CaNiSn (Pnma) / r2SCAN / absorption of a small sphere in water (400 to 700 nm): 22 μm²/μm³ / absorption of a small sphere in water (700 to 1350 nm): 8.7 μm²/μm³
LaAuSi2 (Cmcm, no. 63) / r2SCAN / absorption of a small sphere in water (400 to 700 nm): 13 μm²/μm³ / absorption of a small sphere in water (700 to 1350 nm): 5.6 μm²/μm³
Mg2NiCu4Zn (P4/mmm, no. 123) / r2SCAN / absorption of a small sphere in water (400 to 700 nm): 22 μm²/μm³ / absorption of a small sphere in water (700 to 1350 nm): 3.3 μm²/μm³
ZrMnCoSi2 (I-4m2, no. 119) / r2SCAN / absorption of a small sphere in water (400 to 700 nm): 15 μm²/μm³ / absorption of a small sphere in water (700 to 1350 nm): 4.9 μm²/μm³
Ba2MgAg4Ge3 (P-4m2) / r2SCAN / absorption of a small sphere in water (400 to 700 nm): 24 μm²/μm³ / absorption of a small sphere in water (700 to 1350 nm): 6.9 μm²/μm³
CuPt4S8 (R-3m, no. 166) / r2SCAN / absorption of a small sphere in water (400 to 700 nm): 12 μm²/μm³ / absorption of a small sphere in water (700 to 1350 nm): 5.7 μm²/μm³
In8Bi (I4/mmm, no. 139) / r2SCAN / absorption of a small sphere in water (400 to 700 nm): 5.6 μm²/μm³ / absorption of a small sphere in water (700 to 1350 nm): 1.5 μm²/μm³
Ca3Pt2Ge3 (Cmcm) / r2SCAN / absorption of a small sphere in water (400 to 700 nm): 18 μm²/μm³ / absorption of a small sphere in water (700 to 1350 nm): 8.8 μm²/μm³
ThAsSe (P4/nmm, no. 129) / r2SCAN / absorption of a small sphere in water (400 to 700 nm): 12 μm²/μm³ / absorption of a small sphere in water (700 to 1350 nm): 12 μm²/μm³
BaYPd10 (Pmmm, no. 47) / r2SCAN / absorption of a small sphere in water (400 to 700 nm): 18 μm²/μm³ / absorption of a small sphere in water (700 to 1350 nm): 4.9 μm²/μm³
La2MgRh4P3 (P-4m2, no. 115) / r2SCAN / absorption of a small sphere in water (400 to 700 nm): 13 μm²/μm³ / absorption of a small sphere in water (700 to 1350 nm): 6.5 μm²/μm³
Ba2Au6InAl (C2/m) / r2SCAN / absorption of a small sphere in water (400 to 700 nm): 28 μm²/μm³ / absorption of a small sphere in water (700 to 1350 nm): 5.3 μm²/μm³
NiAu2Ga2 (P2_1/m, no. 11) / r2SCAN / absorption of a small sphere in water (400 to 700 nm): 15 μm²/μm³ / absorption of a small sphere in water (700 to 1350 nm): 4.0 μm²/μm³
Mg2Ir5SiB2 (P4/mbm, no. 127) / r2SCAN / absorption of a small sphere in water (400 to 700 nm): 12 μm²/μm³ / absorption of a small sphere in water (700 to 1350 nm): 8.2 μm²/μm³
Sc7Rh2Se2 (Imm2, no. 44) / r2SCAN / absorption of a small sphere in water (400 to 700 nm): 17 μm²/μm³ / absorption of a small sphere in water (700 to 1350 nm): 6.3 μm²/μm³
PuPdPt2 (P4/mmm, no. 123) / r2SCAN / absorption of a small sphere in water (400 to 700 nm): 6.9 μm²/μm³ / absorption of a small sphere in water (700 to 1350 nm): 4.1 μm²/μm³
Rb2Au2Sn (C2/c, no. 15) / r2SCAN / absorption of a small sphere in water (400 to 700 nm): 24 μm²/μm³ / absorption of a small sphere in water (700 to 1350 nm): 7.3 μm²/μm³
MgCu4Sn (F-43m, no. 216) / r2SCAN / absorption of a small sphere in water (400 to 700 nm): 12 μm²/μm³ / absorption of a small sphere in water (700 to 1350 nm): 1.7 μm²/μm³
Ag6Zn6In (P6/mmm) / r2SCAN / absorption of a small sphere in water (400 to 700 nm): 11 μm²/μm³ / absorption of a small sphere in water (700 to 1350 nm): 2.1 μm²/μm³
Sc2HfRh3 (Cmmm, no. 65) / r2SCAN / absorption of a small sphere in water (400 to 700 nm): 19 μm²/μm³ / absorption of a small sphere in water (700 to 1350 nm): 8.0 μm²/μm³
LaMgNi4 (F-43m, no. 216) / r2SCAN / absorption of a small sphere in water (400 to 700 nm): 19 μm²/μm³ / absorption of a small sphere in water (700 to 1350 nm): 4.6 μm²/μm³
Cr2Ir (Fd-3m) / r2SCAN / absorption of a small sphere in water (400 to 700 nm): 7.7 μm²/μm³ / absorption of a small sphere in water (700 to 1350 nm): 3.3 μm²/μm³
CaLaNi2Ga4 (Amm2, no. 38) / r2SCAN / absorption of a small sphere in water (400 to 700 nm): 18 μm²/μm³ / absorption of a small sphere in water (700 to 1350 nm): 6.4 μm²/μm³
Ta3Nb2W (P2_1/m, no. 11) / r2SCAN / absorption of a small sphere in water (400 to 700 nm): 14 μm²/μm³ / absorption of a small sphere in water (700 to 1350 nm): 5.3 μm²/μm³
NbCoZn2 (F-43m, no. 216) / r2SCAN / absorption of a small sphere in water (400 to 700 nm): 11 μm²/μm³ / absorption of a small sphere in water (700 to 1350 nm): 2.8 μm²/μm³
NdMo6S8 (R-3, no. 148) / r2SCAN / absorption of a small sphere in water (400 to 700 nm): 7.6 μm²/μm³ / absorption of a small sphere in water (700 to 1350 nm): 1.2 μm²/μm³
Ti2SeS3 (Pm) / r2SCAN+rVV10 / absorption of a small sphere in water (400 to 700 nm): 16 μm²/μm³ / absorption of a small sphere in water (700 to 1350 nm): 3.5 μm²/μm³
SmMnSi (P4/nmm) / r2SCAN / absorption of a small sphere in water (400 to 700 nm): 15 μm²/μm³ / absorption of a small sphere in water (700 to 1350 nm): 4.2 μm²/μm³
AlCrO4 (Cmmm, no. 65) / r2SCAN+U / absorption of a small sphere in water (400 to 700 nm): 14 μm²/μm³ / absorption of a small sphere in water (700 to 1350 nm): 8.9 μm²/μm³
Mg2Cu (I4/mcm, no. 140) / r2SCAN / absorption of a small sphere in water (400 to 700 nm): 12 μm²/μm³ / absorption of a small sphere in water (700 to 1350 nm): 1.5 μm²/μm³
Ca3AuIn3Si2 (P-62m) / r2SCAN / absorption of a small sphere in water (400 to 700 nm): 13 μm²/μm³ / absorption of a small sphere in water (700 to 1350 nm): 3.0 μm²/μm³
Au8Ga3 (Cmmm, no. 65) / r2SCAN / absorption of a small sphere in water (400 to 700 nm): 21 μm²/μm³ / absorption of a small sphere in water (700 to 1350 nm): 1.7 μm²/μm³